r²SCAN+rVV10 run on a free-standing (11-20) film of 7 cation layers cut from hexagonal (P-3m1) La2O3, indexed on a 3.9 × 3.9 × 6.1 Å cell, bare (remark: not checked against measurements) finished: cation interlayer distance d_1,2, counted from the surface and averaged over the two sides of the slab = 1.865 Å, cation interlayer distance d_2,3, counted from the surface and averaged over the two sides of the slab = 2.010 Å, cation interlayer distance d_3,4, counted from the surface and averaged over the two sides of the slab = 1.962 Å
r2SCAN meta-GGA run on amorphous Ga-Zn oxide (Ga:Zn = 5:1), O atom (bonded to 3 Ga; to 2 Ga and 1 Zn without the defect; 2.50 Å from the defect) at interstitial H (charge -1; as H on metal; nearest metals Zn at 1.7 Å, Ga at 1.7 Å, Ga at 2.6 Å, Ga at 2.6 Å and Ga at 3.3 Å) (remark: not checked against measurements; a learned potential made the glass; usually not the lowest form at this charge; without the cell's charged background, about 0.2 eV higher per unit of positive charge; with the core hole its sign may differ) finished: initial-state O 1s core-level binding energy shift relative to the O average in the defect-free film = -0.33 eV, O 1s BE shift (initial state only, same atom, defective minus pristine) = -0.33 eV